Simulation summary

Mg14MnVO16 (space group P4/mmm) | r²SCAN+U | gap slope with pressure 39.9 meV/GPa | computed gap slope with log volume -6.68 eV | log moment slope with log volume 0.07 | hydrostatic bulk modulus 167 GPa